Computed values

Formula; Case; Theory; Remark; Electron barrier (interface that the polarization points away from) [eV]; Electron barrier (interface that the polarization points toward) [eV]; Hole barrier (interface that the polarization points away from) [eV]; Hole barrier (interface that the polarization points toward) [eV]
short-circuited Mo(110)/Hf0.5Zr0.5O2(001)/Mo(110) capacitor with a polar Pca2_1 film; single-domain ordered alloy film of 8 cation planes at a biaxial strain of +1%, atomically sharp contacts to bcc molybdenum strained to match it, polarization with respect to the cubic fluorite phase; LDA on r2SCAN+rVV10 geometries; the same calculation in HSE06 missed its lab check; 1.29; 0.94; 2.70; 3.05
wurtzite Al0.67Sc0.33N(0001) capacitor with short-circuited Ir(111) electrodes; single-domain film of 8 cation layers, minority cations ordered in zigzag chains, sharp interfaces, fcc Ir electrodes strained to the film lattice; LDA on r2SCAN+rVV10 geometries; the same calculation in HSE06 missed its lab check; 1.24; 1.63; 1.55; 1.15
a shorted capacitor of tetragonal (P4mm) BaTiO3 (001) between SrO-ended SrRuO3(001) electrodes; 17 cation planes thick, ending in TiO2, cubic perovskite SrRuO3 strained to fit the film, abrupt single-domain model, with Al in place of all the outermost cations at its top interface, polarized toward the top interface, reached by spontaneous reversal from the opposite polarity; spin-polarized r2SCAN+rVV10 on geometries relaxed without spin; "the same calculation in HSE06 missed its lab check; sensitive to spin"; 1.20; 1.55; 1.03; 0.67
orthorhombic (Pca2_1) Hf0.5Zr0.5O2(001) ferroelectric capacitor with Ti-terminated TiN(111) electrodes at zero bias; t_FE = 10 cation layers, ordered cations, B1-TiN strained to the FE lattice, abrupt monodomain model, P vs. cubic fluorite; RPBE on r2SCAN+rVV10 geometries; "the same calculation in HSE06 missed its lab check; the film became distorted at an interface"; 0.73; 0.42; 3.40; 3.71
tetragonal PbZr0.5Ti0.5O3(001) film (space group P4mm) between two short-circuited SrO-terminated SrIrO3(001) electrodes; 17 cation planes thick, ending in (Zr,Ti)O2, ordered alloy, cubic perovskite SrIrO3 strained to fit the film, abrupt single-domain model; LDA on r2SCAN+rVV10 geometries; "the same calculation in HSE06 missed its lab check; sensitive to spin; a band edge is near the Fermi level in r2SCAN+rVV10, so carriers may spill into the film"; 1.84; -0.08; 0.54; 2.45
zero-bias junction of w-GaN(0001) with N-terminated TiN(111) on both sides; 8 cation monolayers, single-domain state, abrupt contacts to rs-TiN strained onto the film; HSE06 band edges on the r2SCAN+rVV10 line-up; "this method missed its lab check; the electrode is strained by up to 6.6%; an electrode reconstructed; sensitive to the k-mesh; in GaN, electron barriers came out too high and hole barriers too low"; 1.46; 1.35; 1.82; 1.92
tetragonal KNbO3(001) film (space group P4mm) between two short-circuited SrO-terminated SrMoO3(001) electrodes; thickness 17 cation planes, terminated by NbO2, SrMoO3 in the cubic perovskite structure strained to match the ferroelectric, abrupt junctions, single-domain state; r2SCAN+rVV10; "the same calculation in HSE06 missed its lab check; sensitive to the k-mesh; carriers spilled into the film in r2SCAN+rVV10, so barriers and fields reflect a pinned band edge, not the interface; rough, as the potential in the film isn't linear"; -0.38; -0.38; 2.33; 2.33
a shorted capacitor of polar (Pca21) Hf0.5Zr0.5O2 (001) between NbN(110) electrodes; 8 cation planes thick, ordered alloy, rock-salt NbN strained to fit the film, abrupt single-domain model, polarization counted from cubic fluorite; PBEsol with a finer k-mesh on r2SCAN+rVV10 geometries; the same calculation in HSE06 missed its lab check; 1.57; 0.33; 2.46; 3.70
zero-bias junction of w-Al0.75Sc0.25N(0001) with C-terminated TaC(111) on both sides; 8-cation-plane alloy slab with ordered zigzag chains of the minor cation, TaC in the NaCl structure epitaxially strained to the slab, atomically abrupt contacts, no domain walls; PBEsol on r2SCAN+rVV10 geometries; the same calculation in HSE06 missed its lab check; 1.77; 2.47; 1.92; 1.22
tetragonal PbTiO3(001) film (space group P4mm) between two short-circuited MoO2-terminated SrMoO3(001) electrodes; thickness 17 cation planes, terminated by PbO, SrMoO3 in the cubic perovskite structure strained to match the ferroelectric, abrupt junctions, single-domain state; r2SCAN+rVV10; "the same calculation in HSE06 missed its lab check; sensitive to the k-mesh; carriers spilled into the film in r2SCAN+rVV10, so barriers and fields reflect a pinned band edge, not the interface"; 0.30; -0.58; 1.68; 2.57
wurtzite Al0.67Sc0.33N(0001) capacitor with short-circuited Al(001) electrodes; single-domain film of 8 cation layers, minority cations ordered in zigzag chains, sharp interfaces, fcc Al electrodes strained to the film lattice; PBEsol with a finer k-mesh on r2SCAN+rVV10 geometries; "the same calculation in HSE06 missed its lab check; an electrode reconstructed"; 0.39; 0.91; 2.49; 1.97
a shorted capacitor of polar (Pca21) ZrO2 (001) between Re(0001) electrodes; 8 cation planes thick, hcp Re strained to fit the film, abrupt single-domain model, polarization counted from cubic fluorite; PBEsol with a finer k-mesh on r2SCAN+rVV10 geometries; "the same calculation in HSE06 missed its lab check; the electrode is strained by up to 6.0%"; 1.30; 1.82; 2.58; 2.06
zero-bias junction of w-Al0.75Sc0.25N(0001) with Zr-terminated ZrN(111) on both sides; 8-cation-plane alloy slab with ordered zigzag chains of the minor cation, ZrN in the NaCl structure epitaxially strained to the slab, atomically abrupt contacts, no domain walls; HSE06 band edges on the r2SCAN+rVV10 line-up; "this method missed its lab check; a band edge is near the Fermi level in r2SCAN+rVV10, so carriers may spill into the film"; 0.59; 1.80; 4.57; 3.36
SrIrO3(001)/wz-AlN(0001)/SrIrO3(001) heterostructure in short circuit with SrO electrode termination at both interfaces; 8 cation monolayers, cubic SrIrO3 perovskite epitaxially strained to the film, atomically sharp interfaces, single domain; TASK on r2SCAN+rVV10 geometries; "the same calculation in HSE06 missed its lab check; an electrode reconstructed; carriers spilled into the film in r2SCAN+rVV10, so barriers and fields reflect a pinned band edge, not the interface"; 6.14; 2.79; -0.23; 3.12
orthorhombic (Pca2_1) Hf0.5Zr0.5O2(001) ferroelectric capacitor with C-terminated TaC(111) electrodes at zero bias; 8 cation planes thick, ordered alloy, rock-salt TaC strained to fit the film, single domain, polarization counted from cubic fluorite; LDA on r2SCAN+rVV10 geometries; "the same calculation in HSE06 missed its lab check; an electrode reconstructed; an interface reacted"; 1.86; 2.04; 2.19; 2.00
tetragonal P4mm BaTiO3(001) slab between two Ru-terminated RuAl(001) contacts held at the same potential; ferroelectric thickness 17 cation layers, BaO terminal planes, CsCl-structure RuAl contacts strained to match the film, ideally abrupt interfaces, one domain; spin-polarized r2SCAN+rVV10 on geometries relaxed without spin; "the same calculation in HSE06 missed its lab check; the electrode is strained by up to 5.9%; carriers spilled into the film in r2SCAN+rVV10, so barriers and fields reflect a pinned band edge, not the interface"; 0.01; -0.18; 2.21; 2.40
wurtzite Al0.67Sc0.33N(0001) capacitor with short-circuited Pt(111) electrodes; 8 cation planes thick, ordered alloy with zigzag chains of the rarer cation, fcc Pt strained to fit the film, abrupt single-domain model, with 1/3 N removed for each outermost cation at its top interface, polarized away from the top interface; TASK on r2SCAN+rVV10 geometries; the same calculation in HSE06 missed its lab check; 2.06; 2.73; 1.95; 1.28
capacitor stack at 0 V (film: wurtzite Al0.67Sc0.33N (0001), both electrodes: Ti (0001)); monodomain film with 8 cation planes, chemically ordered with the minority cation in zigzag chains, lattice mismatch taken up by straining the hcp Ti; RPBE on r2SCAN+rVV10 geometries; "the same calculation in HSE06 missed its lab check; an electrode reconstructed; an interface reacted"; 0.75; 0.98; 2.14; 1.92
short-circuited W(110)/Hf0.5Zr0.5O2(001)/W(110) capacitor with a polar Pca2_1 film; 8 cation planes thick, ordered alloy, bcc W strained to fit the film, abrupt single-domain model, polarization counted from cubic fluorite, with 1 O added for each outermost cation at its top interface, polarized away from the top interface; TASK on r2SCAN+rVV10 geometries; the same calculation in HSE06 missed its lab check; 2.56; 2.28; 2.79; 3.07
Ir(001)/Pca2_1-Hf0.5Zr0.5O2(001)/Ir(001) junction in short circuit; 8 cation planes in the ordered alloy film, lattice mismatch taken up by straining the fcc iridium, sharp-interface monodomain model, polarization relative to the cubic fluorite parent; RPBE on r2SCAN+rVV10 geometries; "the same calculation in HSE06 missed its lab check; the electrode is strained by up to 7.4%; an electrode reconstructed"; 2.04; 2.49; 2.11; 1.66
a shorted capacitor of polar (Pca21) Hf0.5Zr0.5O2 (111) between Ni(111) electrodes; 6 cation planes thick, ordered alloy, fcc Ni strained to fit the film, abrupt single-domain model, polarization counted from cubic fluorite; PBEsol on r2SCAN+rVV10 geometries; the same calculation in HSE06 missed its lab check; 1.46; 1.50; 2.56; 2.52
tetragonal PbTiO3(001) film (space group P4mm) between two short-circuited RuO2-terminated SrRuO3(001) electrodes; 17 cation planes with PbO outermost, ε_biaxial = -3%, SrRuO3 (Pm-3m perovskite) strained to the film's in-plane cell, sharp-interface monodomain model; PBEsol on r2SCAN+rVV10 geometries; "the same calculation in HSE06 missed its lab check; sensitive to spin; carriers spilled into the film in r2SCAN+rVV10, so barriers and fields reflect a pinned band edge, not the interface"; 1.41; -0.30; 0.29; 2.01
zero-bias junction of w-Al0.67Sc0.33N(0001) with Ta-terminated TaN(111) on both sides; 8-cation-plane alloy slab with ordered zigzag chains of the minor cation, TaN in the NaCl structure epitaxially strained to the slab, atomically abrupt contacts, no domain walls; PBEsol in Quantum ESPRESSO on r2SCAN+rVV10 geometries; "the same calculation in HSE06 missed its lab check; the electrode is strained by up to 5.4%; a band edge is near the Fermi level in r2SCAN+rVV10, so carriers may spill into the film"; 0.62; -0.04; 1.98; 2.64
orthorhombic (Pca2_1) ZrO2(001) ferroelectric capacitor with W-terminated WN(0001) electrodes at zero bias; t_FE = 8 cation layers, WN (NiAs type) strained to the FE, abrupt interfaces, single domain, P referenced to Fm-3m fluorite; self-consistent HSE06 on r2SCAN+rVV10 geometries; "the same calculation in HSE06 missed its lab check; the electrode is strained by up to 6.8%; a hybrid is unreliable in the metal"; 2.29; 2.30; 3.28; 3.28
tetragonal (P4mm) KNbO3(001) sandwiched between short-circuited Rh(001) electrodes; 17 cation planes thick, ending in NbO2, fcc Rh strained to fit the film, abrupt single-domain model; spin-polarized r2SCAN+rVV10 on geometries relaxed without spin; "the same calculation in HSE06 missed its lab check; sensitive to the k-mesh; carriers spilled into the film in r2SCAN+rVV10, so barriers and fields reflect a pinned band edge, not the interface"; 0.15; -0.50; 1.83; 2.48
shorted AlN thin-film capacitor (wurtzite structure, (0001) orientation) with MoN(0001) electrodes terminated by nitrogen; t_FE = 8 cation layers, MoN (NiAs type) strained to match the FE, single domain, abrupt metal/FE interfaces; HSE06 band edges on the r2SCAN+rVV10 line-up; "this method missed its lab check; an electrode reconstructed"; 3.27; 4.03; 2.42; 1.66
a shorted capacitor of tetragonal (P4mm) PbTiO3 (001) between TiN(001) electrodes; 16 cation planes thick, ending in TiO2 below and PbO above, rock-salt TiN strained to fit the film, abrupt single-domain model, polarized away from the top interface; RPBE on r2SCAN+rVV10 geometries; "the same calculation in HSE06 missed its lab check; the electrode is strained by up to 8.1%; sensitive to the k-mesh; carriers spilled into the film in r2SCAN+rVV10, so barriers and fields reflect a pinned band edge, not the interface"; -0.11; -0.33; 1.84; 2.06
a shorted capacitor of tetragonal (P4mm) PbTiO3 (001) between Ir-ended IrAl(001) electrodes; 16 cation planes thick, ending in TiO2 below and PbO above, CsCl-type IrAl strained to fit the film, abrupt single-domain model, polarized toward the top interface; r2SCAN+rVV10; "the same calculation in HSE06 missed its lab check; the electrode is strained by up to 8.3%"; 0.78; 0.76; 1.26; 1.28
(0001)-oriented wurtzite AlN between short-circuited (110)-oriented RhAl electrodes; t_FE = 8 cation layers, RhAl (CsCl type) strained to match the FE, single domain, abrupt metal/FE interfaces; HSE06 band edges on the r2SCAN+rVV10 line-up; "this method missed its lab check; the electrode is strained by up to 6.4%; sensitive to the k-mesh"; 3.21; 3.07; 2.45; 2.60
tetragonal (P4mm) BaTiO3(001) sandwiched between short-circuited V(001) electrodes; thickness 17 cation planes, terminated by TiO2, body-centered cubic vanadium strained to match the ferroelectric, abrupt junctions, single-domain state; PBEsol on r2SCAN+rVV10 geometries; "the same calculation in HSE06 missed its lab check; the electrode is strained by up to 5.9%; carriers spilled into the film in r2SCAN+rVV10, so barriers and fields reflect a pinned band edge, not the interface"; -0.01; -0.22; 1.82; 2.03
(0001)-oriented wurtzite GaN between short-circuited (110)-oriented CoAl electrodes; t_FE = 8 cation layers, CoAl (CsCl type) strained to match the FE, single domain, abrupt metal/FE interfaces; PBEsol with a finer k-mesh on r2SCAN+rVV10 geometries; "the same calculation in HSE06 missed its lab check; sensitive to spin; in GaN, electron barriers came out too high and hole barriers too low"; 0.40; 1.14; 1.50; 0.76
short-circuited Pt(111)/ZrO2(001)/Pt(111) capacitor with a polar Pca2_1 film; t_FE = 8 cation layers, Pt (fcc) strained to the FE, abrupt interfaces, single domain, P referenced to Fm-3m fluorite; LDA on r2SCAN+rVV10 geometries; "the same calculation in HSE06 missed its lab check; the electrode is strained by up to 5.3%; an electrode reconstructed"; 2.26; 2.34; 1.52; 1.44